Within HSE, Zr₄CuAs (P4/mcc) is found to have a density of states within about 0.4 eV of the Fermi level of 0.680 states/eV per atom.
the (110) CeSi₂ surface (I4₁/amd) (7.1-Å-thick slab) was studied in r2SCAN+SOC (remark: doubtful: the average over energy may be far from the value at the Fermi level itself, and can even change the other way), where its density of states within about 0.2 eV of the Fermi level equals 2.029 states/eV per atom.
Within HSE, the (100) LaRuGe surface (P4/nmm) (17.2-Å-thick slab) is found to have a density of states within about 0.2 eV of the Fermi level of 0.557 states/eV per atom.
Within OFR2, NbV₄Ru (Amm2) (remark: doubtful: it includes the strain energy of another functional's geometry) is found to have an energy of mixing from Nb5Ru and V5Ru in the Cmmm structure of 39.87 meV/atom.
the (11-20) CaTiSb₂ surface (R3m) (8.1-Å-thick slab) was studied in r²SCAN, where its calculated band gap equals 0.00 eV.
Within r²SCAN, Co₂Cu₂Ni (C2/m) is found to have a density of states within about 0.4 eV of the Fermi level of 0.727 states/eV per atom, a spin polarisation near the Fermi level of -61.53 %, a shear modulus (Hill average) of 64.75 GPa, a Young's modulus (Hill average) of 174.2 GPa, a largest spin moment on one atom of 1.990 μB and an energy of mixing from Co4Ni and Cu4Ni in the I4/m structure of 95.39 meV/atom.
Sb substituting for S (site 2 of 2) in Sc3InS6 (R3) (1 in 24) was studied in r2SCAN+D3(BJ), where its net spin moment of the cell equals 1 μB and its largest spin moment on one atom equals 0.348 μB.
ordered MoSSe₀.₅Te₀.₅ (Cm) was studied in r2SCAN+D3(BJ), where its formation energy equals -0.77 eV/atom.